Task: estimate the r2SCAN result for interstitial O in a TiN(001)/a-ZrO2/TiN(001) stack (within the electrode, d = 3.2 Å from interface 1, 8.6×10¹³ cm^-2) (remark: one site in one model; not checked against measurements).
Answer: formation energy at the Fermi energy of the electrode, using the O2 molecule as the chemical potential reference 1.62 eV

Q: What does LAK give for the H_O substitution in the Ru(0001)/amorphous SiO2/Ru(0001) sandwich containing 1.1 extra O per nm² (site coordinated to 1 Ru and 1 Si, 1.3 Å from the electrode's surface plane at interface 1, 10.5×10¹³ cm⁻²) (remark: one site in one model; the defect moves or rebonds away from this site; not checked against measurements)?
A: The formation energy with the electron reservoir at the electrode Fermi level and H2 and O2 molecules as the atomic reservoirs is 2.88 eV.

Q: What does HSE06 give for O vacancy (V_O) in an MIM stack of amorphous SiO2 with Pt(111) electrodes (in amorphous SiO2, 3.8 Å from the outermost electrode layer at interface 1, site with 2 Si nearest neighbours, areal density 9.9×10¹³ cm⁻²) (remark: one site in one model; includes a wider rearrangement of the stack; run without spin; not checked against measurements)?
A: The formation energy at the Fermi energy of the electrode, using the O2 molecule as the chemical potential reference is 5.14 eV, the O scavenging energy with the electrode interior taking up this site's O interstitially (negative = energy gain) is 5.82 eV and the energy cost of taking O from this site to the nearer interface (negative = energy gain) is 3.73 eV.

Task: estimate the HSE06 result for substitutional Al at the Si site in an amorphous SiO2 stack between W(110) electrodes with 1.8 extra O/nm² (in amorphous SiO2, 9.5 Å from the outermost electrode layer at interface 1, site with 4 O nearest neighbours, areal density 8.8×10¹³ cm⁻²) (remark: one site in one model; a lone defect's would differ; a hybrid's energy for a metal is a doubtful reference; not checked against measurements).
Answer: formation energy at the electrode's Fermi level (against fcc Al and Si) 0.29 eV

Task: estimate the LAK result for H on O's site in a stack of amorphous Al2O3 between TiN(001) electrodes (1.9 Å from the electrode's outer plane at interface 1, at a site bonded to 3 Al + 1 Ti, 8.6×10¹³ per cm²) (remark: one site in one model; includes another atom's leaving its site; includes a wider rearrangement of the stack; not checked against measurements).
Answer: formation energy with the electron reservoir at the electrode Fermi level and H2 and O2 molecules as the atomic reservoirs 6.25 eV

Task: estimate the LAK result for interstitial H in a stack of orthorhombic Hf0.5Zr0.5O2 between TiN(111) electrodes with 5.6 more O per nm² (separation of 2.2 Å from the electrode's top atomic plane facing interface 2, areal concentration 6.3×10¹³ cm⁻²) (remark: one site in one model; not checked against measurements).
Answer: formation energy at the Fermi energy of the electrode, using the H2 molecule as the chemical potential reference 0.45 eV

Q: What does LAK give for aluminum on hafnium's site in a stack of monoclinic HfO2(010) sandwiched between TiN(001) electrodes with 3.7 more oxygen atoms per nm² (N = 9.4×10¹³ cm⁻², m-HfO2 site coordinated to 7 O, 10.8 Å from the electrode's outermost plane at interface 2) (remark: one site in one model; not checked against measurements)?
A: The E^f with the electron chemical potential at the electrode Fermi level, referred to elemental fcc Al and hcp Hf is 2.50 eV.

Q: What does PBEsol give for an N vacancy in a stack of amorphous Ta2O5 between TiN(001) electrodes with 5.2 more O per nm² (in the electrode's outer plane at interface 1, at a site bonded to 5 Ti, 8.6×10¹³ per cm²) (remark: one site in one model; not checked against measurements)?
A: The formation energy at the Fermi energy of the electrode, using the N2 molecule as the chemical potential reference is 2.20 eV.

Q: What does HSE06 give for an O vacancy in a stack of orthorhombic Hf0.5Zr0.5O2 between W(001) electrodes with 6.0 more O per nm² (interface 2, 3.9 Å between the site and the outermost electrode plane, in o-phase Hf0.5Zr0.5O2, nearest neighbours 2 Hf and 1 Zr, 7.5·10¹³ cm⁻²) (remark: one site in one model; includes a wider rearrangement of the stack; not checked against measurements)?
A: The formation energy at the Fermi energy of the electrode, using the O2 molecule as the chemical potential reference is 3.99 eV, the O scavenging energy with the electrode interior taking up this site's O interstitially (negative = energy gain) is 4.28 eV and the energy cost of taking O from this site to the nearer interface (negative = energy gain) is 0.94 eV.

Q: What does r2SCAN give for substitutional N at the O site in an amorphous HfO2 stack between TaN(001) electrodes (in amorphous HfO2, 8.2 Å from the outermost electrode layer at interface 1, site with 3 Hf nearest neighbours, areal density 8.0×10¹³ cm⁻²) (remark: one site in one model; not checked against measurements)?
A: The formation energy with the electron reservoir at the electrode Fermi level and N2 and O2 molecules as the atomic reservoirs is 3.08 eV.

Task: estimate the r2SCAN result for O vacancy (V_O) in an MIM stack of amorphous HfO2 with Pt(111) electrodes (in amorphous HfO2, 5.2 Å from the outermost electrode layer at interface 2, site with 4 Hf nearest neighbours, areal density 9.9×10¹³ cm⁻²) (remark: one site in one model; a lone defect's would differ; not checked against measurements).
Answer: formation energy at the Fermi energy of the electrode, using the O2 molecule as the chemical potential reference 1.82 eV, O scavenging energy with the electrode interior taking up this site's O interstitially (negative = energy gain) 2.84 eV and energy cost of taking O from this site to the nearer interface (negative = energy gain) 0.27 eV

Task: estimate the HSE06 result for Al on Ti's site in a stack of amorphous HfO2 and amorphous SiO2 between TiN(001) electrodes with 1.7 more O per nm² (in the electrode's outer plane at interface 1 (with the amorphous HfO2), at a site bonded to 5 N + 1 O, 8.6×10¹³ per cm²) (remark: one site in one model; a hybrid's energy for a metal is a doubtful reference; not checked against measurements).
Answer: E^f with the electron chemical potential at the electrode Fermi level, referred to elemental fcc Al and hcp Ti 1.39 eV